{"compound": "α-quartz SiO2", "space_group": "P3221", "system": "C on O's site next to interstitial K, charge 0, spin 1/2, about C1 symmetry, nucleus: K with 8 O at 2.48 to 3.01 Å, part of the defect, 4.96 Å from the atom with the most spin", "method": "r2SCAN on HSE06 geometries", "remark": "the sign means little, as η is near 1", "quadrupole coupling eQVzz/h of ³⁹K [MHz]": 4.43}